r²SCAN gives Au$_4$Sn$_3$ (I$\bar{4}$3d) an electrons per atom (filled shells, Au 5d) of 9.7, a band centre from the Fermi level (filled shells, Au 5d) of -4.84 eV, an electrons per atom (filled shells, Sn 5s) of 1.7, a band centre from the Fermi level (filled shells, Sn 5s) of -7.08 eV, an electrons per atom (filled shells, Sn 5p) of 2.6 and a band centre from the Fermi level (filled shells, Sn 5p) of -3.88 eV.

r2SCAN+rVV10 gives C$_{20}$H$_{24}$CoN$_{14}$O$_4$ (P$\bar{1}$) an electrons per atom (filled shells, N 2p) of 3.3, a band centre from the valence band top (filled shells, N 2p) of -5.08 eV, an electrons per atom (filled shells, H 1s) of 0.6 and a band centre from the valence band top (filled shells, H 1s) of -7.13 eV.

r2SCAN+rVV10 gives Tl$_3$Ce$_2$BiS$_6$ (C2/m) an electrons per atom (filled shells, Tl 6s) of 1.9, a band centre from the valence band top (filled shells, Tl 6s) of -5.34 eV, an electrons per atom (filled shells, Tl 6p) of 0.9, an electrons per atom (filled shells, Ce 5d) of 1.7, an electrons per atom (filled shells, Ce 4f) of 1.2 and a band centre from the valence band top (filled shells, Ce 4f) of -0.28 eV.

r²SCAN gives YRh5Sb2 (Immm) an electrons per atom (filled shells, Sb 5p) of 3.2 and a band centre from the Fermi level (filled shells, Sb 5p) of -4.49 eV.